Simulation summary

[r2SCAN] InSb (F-43m, cubic), [100] tensile deformation with full transverse and shear relaxation: length of the most stretched In–Sb bond at 12.5% tensile strain = 2.899 Å, length of the most stretched In–Sb bond at 15% tensile strain = 2.916 Å, length of the most stretched In–Sb bond at 17.5% tensile strain = 2.934 Å, length of the most stretched In–Sb bond at 20% tensile strain = 2.952 Å, length of the most stretched In–Sb bond at 22.5% tensile strain = 2.972 Å, length of the most stretched In–Sb bond at 25% tensile strain = 2.989 Å